HSE gives monoclinic AcCuTeS (P2_1/c, No. 14) a calculated VBM–CBM gap of 1.40 eV.
r²SCAN gives Ba3Nb32VO56 (P1) a calculated density of 6.24 g/cm3, a formation energy ΔEcp relative to the most competing phases of 24 meV/atom and an energy of cohesion of 6.80 eV atom⁻¹.
r²SCAN predicts that a (201)-oriented surface of orthorhombic Ca3MgO4 (calcium magnesium oxide) (Cmmm, No. 65) has a valence band maximum below the vacuum level of 4.31 eV.
the study of doping limits (r2SCAN+rVV10, against HSE06's band edges) gives monoclinic SnSi5 (tin silicide) (C2/m, No. 12) a p-type doping limit relative to the valence band maximum of -0.60 eV and an EC − EF at the n-type doping limit of -0.75 eV.
r²SCAN gives Sc2Zr2GeS8 (C2/m) an E_form of -1.67 eV atom⁻¹.
HSE predicts that rhombohedral BiZn8Co15S32 (bismuth zinc cobalt sulfide) (R-3m, No. 166) has a calculated VBM–CBM gap of 0.99 eV.
r²SCAN predicts that triclinic Pb4SiS5 (P1, No. 1) has a calculated density of 6.15 g/cm3, a formation energy ΔEcp relative to the most competing phases of 127 meV/atom and an energy of cohesion of 3.59 eV atom⁻¹.
r²SCAN predicts that tetragonal TiFeCo2 intermetallic (P4/mmm, No. 123) has a bulk elastic modulus of 181 GPa.
r²SCAN predicts that tetragonal Cs2RbYH5F (I4mm, No. 107) has a volume of 23.4 Å3/atom.
r2SCAN+rVV10 predicts that Cs2Ag3Cu3Ge8Si6S24 (R3) has an E_form of -0.62 eV atom⁻¹.
G0W0 with spin-orbit coupling gives monoclinic CdZnAlAsSe2 (P2, No. 3) a calculated VBM–CBM gap of 2.02 eV.
r²SCAN gives LaMoN3 (C2/c) a calculated density of 5.63 g/cm3, a formation energy ΔEcp relative to the most competing phases of -10 meV/atom and an energy of cohesion of 5.89 eV atom⁻¹.
r2SCAN+rVV10 predicts that trigonal Zn2Sb(BO3)3 (P-3c1, No. 165) has a volume of 9.7 Å3/atom.
r²SCAN gives tetragonal CuNi14CoTh16N32 (I4/m, No. 87) a volume of 12.8 Å3/atom.
r2SCAN-L predicts that orthorhombic TiRh3Al2 intermetallic (Cmmm, No. 65) has a calculated density of 8.16 g/cm3.
derived from HSE06, and from the study of doping limits (r2SCAN, against HSE06's band edges) predicts that monoclinic LiAgZn4Al2O8 (Pc, No. 7) has a separation of the n-type and p-type Fermi-level pinning energies of 0.32 eV.